DFT results

Q: What does PBE0@PBE give for lead bromide chloride (P4/nmm, no. 129)?
A: The computed direct band gap is 4.451 eV.

Q: What does LDA give for HgBaO2 (R-3m, no. 166) ((0001)-plane biaxial strain: -0.5%)?
A: The computed direct band gap is 3.100 eV.